formula, space group, system, functional, remark, result
α-quartz O2Si, P3221, "silver in an interstitial position (Ag_i), charge +2, spin 1/2, about C2 symmetry, nucleus: O with 2 Si at 1.64 to 1.66 Å and 1 Ag at 2.41 Å, 2.41 Å from the atom with the most spin, mean of 2 alike", DD-PBE0 on HSE06 geometries, -, "¹⁷O isotropic hyperfine coupling constant -20.6 MHz; axial component of the ¹⁷O hyperfine tensor, (A∥ − A_iso)/2 -8.41 MHz; ¹⁷O nuclear quadrupole coupling e²Qq/h -4.91 MHz; spin-up minus spin-down electron count in the atom's Voronoi cell 0.042 electrons"
monoclinic HfO2, P21/c, "sulfur substitutional on oxygen (SO), charge +3, spin 1/2, on the O site with 3 Hf at a mean 2.08 Å, about C1 symmetry, nucleus: O with 1 S at 1.70 Å and 3 Hf at 2.21 to 2.33 Å, 1.7 Å from the atom with the most spin", r2SCAN on HSE06 geometries, this charge is never the stable one; in a test radical the isotropic part was over 25% off the all-electron value, "¹⁷O isotropic hyperfine coupling constant -31.2 MHz; axial component of the ¹⁷O hyperfine tensor, (A∥ − A_iso)/2 -25.0 MHz"